Formula & Functional & Remark & Result \\
\hline
film of TiO$_2$(112) [I4$_1$/amd] on triclinic HfZrO$_4$(001) [baddeleyite (001)] & r2SCAN+rVV10 & - & work of separation (WoS) 2.33 J m⁻²; closest atomic contact across the interface 1.92 Å; interface dipole barrier 0.40 eV \\
film of BaF$_2$(111) on NiSi$_2$(111) & r2SCAN+rVV10 & an idealized interface; this method failed its lab check & inverse areal capacitance of the interface with ions free to relax -0.4 m²/F; relaxed-ion interfacial contribution to the equivalent oxide thickness -0.1 Å \\
Pt(111)/V$_2$O$_5$(001) interface & r2SCAN+rVV10 & this method failed a lab check: a work of adhesion's change between two substrates & interfacial cleavage energy 0.63 J m⁻²; work of adhesion (lesser of the work of separation and twice the metal surface energy) 0.63 J m⁻²; Young contact angle θ$_Y$ 134 degrees \\
HfH$_2$/ZnTe(001) Schottky junction & r2SCAN with HSE06 band edges & this method failed its lab check & n-type barrier height 0.85 eV; p-type barrier height 1.10 eV \\
Hf$_2$Si/Si(100) Schottky junction, with Sc segregated at the interface & r2SCAN with HSE06 band edges & this method failed its lab check & n-type barrier height 0.23 eV; p-type barrier height 0.89 eV \\
LaOs2 on ZnO(000-1) & r2SCAN with HSE06 band edges & this method failed its lab check & n-type barrier height -0.31 eV; p-type barrier height 2.81 eV \\
Ti(0001)/YAlO$_3$(001) interface & r2SCAN+rVV10 & this method failed its lab check & interfacial cleavage energy 2.66 J m⁻²; work of adhesion (lesser of the work of separation and twice the metal surface energy) 2.66 J m⁻²; Young contact angle θ$_Y$ 84 degrees \\
Pd$_{20}$Te$_7$(01$\bar{1}$2)/MgB$_7$(010) & r2SCAN+rVV10 with HSE06 band edges & this method failed a lab check: a barrier's change between two metals on one substrate & n-type barrier height 1.33 eV; p-type barrier height 0.83 eV \\